First-principles data

When MnFe₂Co in P3m1 is calculated with PET-OMat-S (machine-learned potential), the bulk modulus is 125 GPa.
When a two-dimensional (2D) nanosheet of BiInSe₃ in C2/m (1 layer) is calculated with PBE+D3(BJ), the mean nearest-neighbor separation is 2.771 Å, the vertical height h between the lowest and highest atoms is 6.795 Å, the lattice parameter a is 4.027 Å and the cell length b is 7.010 Å.
We ran PBEsol on TiVSi4 in F222 and found that its volume is 13.2 Å³ per atom.
We ran PBEsol on a two-dimensional (2D) nanosheet of ordered YCI₀.₅Br₀.₅ (remark: doubtful) and found that its E_vac − E_F is 4.62 eV.